crystal; space group; case; functional; surface energy [J/m2]
La2Rh3Bi2(332); I2_13; -; r²SCAN+rVV10; 1.10
CaPtAl; Pnma; (101) surface; DFT-r2SCAN; 0.84
Y6CN2(20-1); C2/m; -; DFT-r2SCAN; 1.05
α-Ta2C(01-11); P-3m1; -; DFT-r2SCAN; 2.68
RuTeSe(210); P2_13; -; r²SCAN+rVV10; 1.50
Sc2TiPt3(001); Immm; -; DFT-r2SCAN; 1.29
Cr2B; I4/mcm; (310) surface, no spin; DFT-r2SCAN; 4.03
ordered Mg0.75Hg0.25O(010); Pmn2_1; -; r²SCAN+rVV10; 1.18
RhPdB; Fdd2; (001) surface; DFT-r2SCAN; 2.06
Ti2CuGe4; Cmcm; (010) surface; DFT-r2SCAN; 1.27
HfZrCO(0001); R3m; -; DFT-r2SCAN; 1.28
BaAgTeF(112); P4/nmm; -; r²SCAN+rVV10; 0.61